When Sn on Ti's site in amorphous TiB2 (mean over sites) is calculated with PBEsol on r2SCAN geometries (remark: not checked against measurements; a learned potential made the glass; some hops differ from the host atom's; sites were chosen for an easy hop of the host's atom), the dopant–vacancy pair binding energy, adjacent Ti vacancy, positive if attractive is 0.39 eV. We ran RPBE on r2SCAN geometries on an Zr atom occupying an Ti site in amorphous Ti47N33O20 (mean over sites) (remark: not checked against measurements; a learned potential made the glass; sites were chosen for an easy hop of the host's atom) and found that its dopant–vacancy pair binding energy, adjacent Ti vacancy, positive if attractive is 0.20 eV, its migration barrier into a neighboring Ti vacancy is 0.78 eV and its vacancy-mechanism activation energy referenced to Ti self-diffusion, ΔEm − Eb with Eb positive for attraction is -0.37 eV. We ran RPBE on r2SCAN geometries on an P atom occupying an Ti site in amorphous Ti35Al15N50 (mean over sites) (remark: not checked against measurements; a learned potential made the glass; some hops don't start from their lowest state; some hops differ from the host atom's; only 2 sites gave a value; sites were chosen for an easy hop of the host's atom) and found that its dopant–vacancy pair binding energy, adjacent Ti vacancy, positive if attractive is 0.13 eV and its vacancy-mechanism activation energy referenced to Ti self-diffusion, ΔEm − Eb with Eb positive for attraction is -0.27 eV.